Relaxed structures from a DFT study of Cr at the coincidence interface of Rh(111) with O-terminated α-quartz SiO2(0001)

They can include metastable forms and reference structures, such as a clean host or a free molecule. Learned potentials proposed many of the starting structures, and made any amorphous part.

A slab (CrO48Rh91Si20, net moment 0.7 μB), relaxed in r2SCAN with the first 25 atoms held:
160
Lattice="9.4058 2.3273 0 -6.7184 6.982 0 0 0 39.36" pbc="T T F"
Si 6.759 2.801 15.211
Si -1.368 5.138 15.159
Si 3.538 5.823 15.162
Si 2.086 1.313 15.308
O 3.373 4.377 15.846
O -1.417 3.805 16.044
O 6.399 4.162 15.973
O -1.533 6.417 16.189
O -4.511 6.906 16.183
O 1.36 2.375 16.344
O -0.164 8.589 16.314
O 3.611 6.901 16.414
Rh -2.983 6.443 17.659
Rh 3.714 4.147 17.835
Rh -0.254 1.803 17.93
Rh 5.121 1.808 17.916
Rh 1.062 4.144 17.946
Rh 6.403 4.155 17.924
Rh -0.327 6.392 17.92
Rh 5.032 6.444 17.935
Rh -5.687 6.505 17.917
Rh 1.053 8.769 17.938
Rh 2.431 1.874 18.037
Rh -1.655 4.065 17.965
Rh 2.333 6.461 17.959
O -1.012 1.528 6.527
O 3.758 2.568 6.523
O -4.14 4.883 6.537
O 0.38 6.102 6.499
O 3.197 3.741 7.47
O -4.698 6.035 7.51
O -0.065 7.265 7.521
O -1.52 2.648 7.565
Si 0.858 6.031 8.042
Si -0.593 1.416 8.088
Si 4.124 2.561 8.1
Si -3.8 4.823 8.118
O 2.367 6.275 8.491
O 0.896 1.684 8.584
O 5.584 2.907 8.636
O -2.353 5.137 8.7
O 3.455 1.51 9.123
O 8.155 2.642 9.066
O 0.23 4.998 9.105
O 4.897 6.1 9.116
Si 1.969 1.363 9.742
Si 6.69 2.544 9.748
Si 3.394 5.958 9.691
Si -1.219 4.812 9.793
O 3.215 4.476 10.315
O -4.936 6.849 10.318
O -0.269 8.046 10.334
O -1.295 3.295 10.352
O 3.127 7.008 10.893
O 1.783 2.4 10.975
O 6.605 3.578 10.987
O -1.403 5.82 11.045
Si -5.677 6.04 11.511
Si -2.098 2.578 11.569
Si 2.477 3.735 11.56
Si -0.882 7.243 11.599
O -3.243 3.575 12.083
O 1.358 4.683 12.222
O 2.532 9.225 12.167
O -2.121 8.006 12.302
O 3.555 3.379 12.707
O -4.616 5.713 12.671
O 0.304 7.035 12.677
O -1.087 2.244 12.791
Si -3.703 4.544 13.283
Si -0.312 0.955 13.398
Si 4.353 2.174 13.425
Si 1.047 5.783 13.368
O 5.796 2.666 13.923
O 1.147 1.295 13.987
O -2.453 5.267 13.987
O 2.384 6.27 14.119
O 4.921 5.984 14.359
O 0.096 5.16 14.495
O 8.267 2.673 14.642
O 3.553 1.639 14.726
Rh 5.074 3.374 20.045
Rh 7.77 3.383 20.048
Rh 1.031 5.691 20.044
Rh 1.056 1.028 20.119
Rh 3.757 1.04 20.054
Rh -3.014 3.374 20.057
Rh -0.313 3.373 20.117
Rh 2.403 3.378 20.121
Rh -4.315 5.701 20.072
Rh -1.672 5.696 20.06
Rh 3.727 5.69 20.125
Rh -0.295 8.009 20.127
Rh 2.403 8.039 20.058
Rh -1.639 2.572 22.277
Rh 1.047 2.578 22.29
Rh 3.737 2.573 22.259
Rh 6.426 2.576 22.284
Rh 9.105 2.572 22.258
Rh -2.987 4.916 22.252
Rh -0.308 4.9 22.289
Rh 2.388 4.91 22.284
Rh 5.078 4.901 22.268
Rh -4.326 7.229 22.269
Rh -1.629 7.231 22.292
Rh 1.043 7.226 22.274
Rh 3.733 7.228 22.298
Rh -0.297 1.801 24.476
Rh 2.397 1.797 24.477
Rh 5.077 1.798 24.479
Rh -1.647 4.131 24.472
Rh 1.042 4.131 24.475
Rh 3.735 4.121 24.465
Rh 6.419 4.128 24.466
Rh -5.669 6.457 24.471
Rh -2.983 6.455 24.471
Rh -0.299 6.455 24.483
Rh 2.392 6.46 24.476
Rh 5.08 6.454 24.474
Rh 1.044 8.786 24.476
Rh 1.04 1.033 26.673
Rh 3.732 1.029 26.68
Rh -0.295 3.348 26.685
Rh -2.99 3.356 26.652
Rh 2.392 3.366 26.658
Rh 5.079 3.354 26.674
Rh 7.768 3.357 26.676
Rh -4.331 5.684 26.68
Rh -1.636 5.678 26.685
Rh 1.045 5.683 26.676
Rh 3.736 5.682 26.681
Rh -0.291 8.014 26.698
Rh 2.397 8.007 26.658
Rh 2.392 4.908 28.849
Rh -1.63 2.582 28.877
Rh 1.045 2.57 28.877
Rh 3.733 2.578 28.855
Rh 6.425 2.584 28.869
Rh 9.104 2.589 28.871
Rh -2.983 4.905 28.853
Rh -0.298 4.904 28.867
Rh 5.081 4.905 28.851
Rh -4.328 7.237 28.862
Rh -1.641 7.234 28.872
Rh 1.051 7.235 28.858
Rh 3.736 7.235 28.855
Cr -0.295 1.804 31.045
Rh 2.381 1.79 31.018
Rh 5.08 1.899 31.043
Rh -1.626 4.134 31.02
Rh 1.049 4.122 31.013
Rh 3.715 4.134 31.011
Rh 6.43 4.139 31.015
Rh -3.068 6.413 31.04
Rh -0.214 6.41 31.046
Rh 5.083 6.44 31.012
Rh -5.683 6.462 31.012
Rh 2.402 6.474 31.011
Rh 1.039 8.802 31.019
Rh -1.644 7.234 32.863

A slab (CrO48Rh92Si20, net moment 2.9 μB), relaxed in r2SCAN with the first 25 atoms held:
161
Lattice="9.4058 2.3273 0 -6.7184 6.982 0 0 0 39.36" pbc="T T F"
Si 6.759 2.801 15.211
Si -1.368 5.138 15.159
Si 3.538 5.823 15.162
Si 2.086 1.313 15.308
O 3.373 4.377 15.846
O -1.417 3.805 16.044
O 6.399 4.162 15.973
O -1.533 6.417 16.189
O -4.511 6.906 16.183
O 1.36 2.375 16.344
O -0.164 8.589 16.314
O 3.611 6.901 16.414
Rh -2.983 6.443 17.659
Rh 3.714 4.147 17.835
Rh -0.254 1.803 17.93
Rh 5.121 1.808 17.916
Rh 1.062 4.144 17.946
Rh 6.403 4.155 17.924
Rh -0.327 6.392 17.92
Rh 5.032 6.444 17.935
Rh -5.687 6.505 17.917
Rh 1.053 8.769 17.938
Rh 2.431 1.874 18.037
Rh -1.655 4.065 17.965
Rh 2.333 6.461 17.959
O -1.005 1.52 6.524
O 3.76 2.566 6.522
O -4.15 4.897 6.539
O 0.378 6.11 6.5
O 3.199 3.738 7.469
O -4.702 6.046 7.52
O -0.066 7.271 7.524
O -1.517 2.642 7.558
Si 0.857 6.037 8.043
Si -0.59 1.412 8.086
Si 4.126 2.559 8.098
Si -3.803 4.829 8.118
O 2.367 6.277 8.49
O 0.897 1.686 8.587
O 5.585 2.907 8.636
O -2.351 5.134 8.693
O 3.457 1.509 9.122
O 8.157 2.641 9.066
O 0.229 5.003 9.106
O 4.897 6.104 9.115
Si 1.971 1.363 9.743
Si 6.692 2.544 9.748
Si 3.394 5.959 9.691
Si -1.221 4.815 9.79
O 3.217 4.478 10.315
O -4.935 6.85 10.319
O -0.268 8.047 10.334
O -1.295 3.298 10.351
O 3.126 7.01 10.892
O 1.788 2.4 10.976
O 6.608 3.579 10.986
O -1.409 5.823 11.041
Si -5.677 6.041 11.511
Si -2.097 2.58 11.568
Si 2.479 3.737 11.56
Si -0.884 7.244 11.598
O -3.244 3.575 12.082
O 1.358 4.684 12.22
O 2.532 9.227 12.166
O -2.123 8.009 12.3
O 3.556 3.382 12.709
O -4.617 5.713 12.672
O 0.301 7.033 12.678
O -1.086 2.245 12.791
Si -3.703 4.544 13.283
Si -0.312 0.957 13.398
Si 4.353 2.175 13.425
Si 1.046 5.782 13.368
O 5.796 2.665 13.923
O 1.147 1.295 13.987
O -2.452 5.267 13.986
O 2.384 6.27 14.118
O 4.922 5.984 14.36
O 0.097 5.159 14.496
O 8.267 2.674 14.641
O 3.553 1.639 14.726
Rh 5.073 3.374 20.044
Rh 7.769 3.384 20.047
Rh 1.03 5.692 20.043
Rh 1.056 1.028 20.119
Rh 3.757 1.041 20.055
Rh -3.015 3.375 20.057
Rh -0.313 3.374 20.117
Rh 2.403 3.38 20.122
Rh -4.313 5.703 20.07
Rh -1.671 5.696 20.061
Rh 3.727 5.691 20.123
Rh -0.295 8.01 20.129
Rh 2.404 8.039 20.059
Rh -1.638 2.574 22.276
Rh 1.048 2.58 22.288
Rh 3.739 2.574 22.259
Rh 6.427 2.577 22.285
Rh 9.105 2.571 22.257
Rh -2.988 4.917 22.254
Rh -0.308 4.902 22.29
Rh 2.388 4.911 22.282
Rh 5.079 4.902 22.267
Rh -4.328 7.229 22.27
Rh -1.629 7.233 22.295
Rh 1.043 7.226 22.277
Rh 3.732 7.228 22.297
Rh -0.296 1.804 24.469
Rh 2.398 1.8 24.477
Rh 5.077 1.801 24.481
Rh -1.65 4.131 24.472
Rh 1.045 4.13 24.477
Rh 3.736 4.124 24.466
Rh 6.418 4.132 24.468
Rh -5.666 6.455 24.472
Rh -2.983 6.455 24.471
Rh -0.299 6.453 24.486
Rh 2.392 6.456 24.477
Rh 5.079 6.455 24.475
Rh 1.047 8.786 24.479
Rh 1.035 1.038 26.661
Rh 3.732 1.026 26.676
Rh 5.077 3.349 26.674
Rh 7.764 3.348 26.668
Rh -2.982 3.351 26.668
Rh -0.296 3.351 26.68
Rh 2.388 3.362 26.674
Rh -4.331 5.683 26.681
Rh -1.633 5.681 26.683
Rh 1.057 5.692 26.671
Rh 3.74 5.682 26.686
Rh -0.289 8.015 26.693
Rh 2.396 8.018 26.663
Rh -4.329 7.233 28.85
Rh -1.648 2.583 28.853
Rh 1.049 2.581 28.856
Rh 3.735 2.578 28.855
Rh 6.416 2.583 28.883
Rh 9.107 2.579 28.857
Rh -2.982 4.908 28.867
Rh -0.298 4.915 28.855
Rh 2.394 4.91 28.856
Rh 5.087 4.912 28.863
Rh -1.638 7.231 28.857
Rh 1.043 7.233 28.873
Rh 3.738 7.239 28.857
Rh -0.299 1.8 31.014
Rh 2.373 1.817 31.013
Rh 5.071 1.841 31.048
Rh -1.582 4.093 31.044
Rh 1.058 4.127 31.012
Rh 3.739 4.131 31.018
Rh 6.423 4.133 31.034
Rh -5.686 6.462 31.017
Rh -3.039 6.5 31.019
Rh 2.399 6.463 31.019
Rh 1.049 8.792 31.026
Rh -0.233 6.428 31.067
Rh 5.043 6.431 31.059
Cr -2.798 4.951 32.944
Rh -1.593 7.087 33.021

A slab (CrO48Rh92Si20, net moment 1.8 μB), relaxed in r2SCAN with the first 25 atoms held:
161
Lattice="9.4058 2.3273 0 -6.7184 6.982 0 0 0 39.36" pbc="T T F"
Si 6.759 2.801 15.211
Si -1.368 5.138 15.159
Si 3.538 5.823 15.162
Si 2.086 1.313 15.308
O 3.373 4.377 15.846
O -1.417 3.805 16.044
O 6.399 4.162 15.973
O -1.533 6.417 16.189
O -4.511 6.906 16.183
O 1.36 2.375 16.344
O -0.164 8.589 16.314
O 3.611 6.901 16.414
Rh -2.983 6.443 17.659
Rh 3.714 4.147 17.835
Rh -0.254 1.803 17.93
Rh 5.121 1.808 17.916
Rh 1.062 4.144 17.946
Rh 6.403 4.155 17.924
Rh -0.327 6.392 17.92
Rh 5.032 6.444 17.935
Rh -5.687 6.505 17.917
Rh 1.053 8.769 17.938
Rh 2.431 1.874 18.037
Rh -1.655 4.065 17.965
Rh 2.333 6.461 17.959
O -1.006 1.521 6.524
O 3.76 2.568 6.522
O -4.15 4.897 6.54
O 0.379 6.108 6.5
O 3.199 3.74 7.47
O -4.702 6.046 7.52
O -0.066 7.27 7.523
O -1.517 2.643 7.559
Si 0.858 6.036 8.043
Si -0.59 1.413 8.085
Si 4.126 2.56 8.099
Si -3.802 4.83 8.12
O 2.368 6.277 8.491
O 0.897 1.687 8.587
O 5.585 2.907 8.636
O -2.351 5.136 8.694
O 3.456 1.51 9.122
O 8.157 2.641 9.065
O 0.229 5.002 9.106
O 4.897 6.105 9.116
Si 1.97 1.363 9.743
Si 6.692 2.544 9.748
Si 3.394 5.96 9.691
Si -1.22 4.815 9.791
O 3.217 4.478 10.315
O -4.935 6.85 10.319
O -0.267 8.047 10.334
O -1.295 3.298 10.352
O 3.126 7.01 10.893
O 1.787 2.4 10.976
O 6.608 3.579 10.986
O -1.407 5.823 11.042
Si -5.677 6.042 11.511
Si -2.098 2.58 11.568
Si 2.478 3.737 11.56
Si -0.884 7.244 11.598
O -3.244 3.575 12.082
O 1.358 4.685 12.22
O 2.532 9.228 12.166
O -2.122 8.01 12.3
O 3.555 3.382 12.709
O -4.617 5.714 12.672
O 0.301 7.034 12.678
O -1.087 2.246 12.791
Si -3.703 4.544 13.283
Si -0.312 0.957 13.398
Si 4.353 2.175 13.425
Si 1.046 5.783 13.368
O 5.796 2.666 13.923
O 1.147 1.295 13.987
O -2.452 5.267 13.986
O 2.384 6.27 14.119
O 4.922 5.985 14.36
O 0.097 5.159 14.496
O 8.267 2.674 14.641
O 3.553 1.639 14.726
Rh 5.074 3.373 20.044
Rh 7.769 3.385 20.046
Rh 1.029 5.692 20.042
Rh 1.054 1.028 20.119
Rh 3.756 1.04 20.055
Rh -3.015 3.375 20.059
Rh -0.315 3.375 20.117
Rh 2.402 3.379 20.122
Rh -4.314 5.702 20.073
Rh -1.673 5.697 20.061
Rh 3.726 5.689 20.122
Rh -0.295 8.01 20.129
Rh 2.403 8.038 20.06
Rh -1.64 2.573 22.278
Rh 1.047 2.581 22.289
Rh 3.737 2.575 22.257
Rh 6.423 2.577 22.282
Rh 9.104 2.571 22.255
Rh -2.99 4.918 22.254
Rh -0.309 4.901 22.291
Rh 2.386 4.913 22.284
Rh 5.076 4.903 22.266
Rh -4.33 7.23 22.271
Rh -1.632 7.232 22.295
Rh 1.04 7.227 22.28
Rh 3.73 7.229 22.298
Rh -0.301 1.808 24.468
Rh 2.394 1.804 24.476
Rh 5.077 1.802 24.479
Rh -1.652 4.13 24.473
Rh 1.04 4.132 24.479
Rh 3.733 4.124 24.467
Rh 6.415 4.133 24.469
Rh -5.671 6.457 24.474
Rh -2.985 6.453 24.475
Rh -0.299 6.453 24.485
Rh 2.388 6.455 24.479
Rh 5.075 6.452 24.477
Rh 1.042 8.787 24.473
Rh 1.037 1.022 26.651
Rh 3.721 1.035 26.665
Rh -0.302 3.348 26.689
Rh 7.76 3.338 26.661
Rh -2.983 3.356 26.677
Rh 2.384 3.361 26.678
Rh 5.071 3.357 26.676
Rh -4.327 5.686 26.678
Rh -1.64 5.686 26.68
Rh 1.047 5.691 26.685
Rh 3.736 5.686 26.688
Rh -0.299 8.012 26.697
Rh 2.398 8.014 26.664
Rh 1.046 2.575 28.84
Rh 9.108 2.582 28.85
Rh -1.652 7.234 28.85
Rh -1.643 2.588 28.861
Rh 3.731 2.587 28.861
Rh 6.418 2.586 28.865
Rh -2.981 4.904 28.871
Rh -0.3 4.903 28.857
Rh 2.384 4.912 28.869
Rh 5.073 4.912 28.866
Rh -4.325 7.233 28.866
Rh 1.04 7.23 28.871
Rh 3.733 7.236 28.861
Rh -0.3 1.808 31.003
Rh 2.382 1.813 31.009
Rh 5.07 1.831 31.019
Rh 3.734 4.144 31.033
Rh 6.422 4.144 31.011
Rh -5.678 6.464 31.009
Rh -3.007 6.497 31.045
Rh -0.309 6.53 31.044
Rh 5.063 6.466 31.028
Rh 1.048 8.8 31.018
Rh -1.641 4.086 31.076
Rh 1.062 4.1 31.052
Rh 2.391 6.487 31.065
Cr 0.862 5.517 33.017
Rh -1.585 5.568 33.044
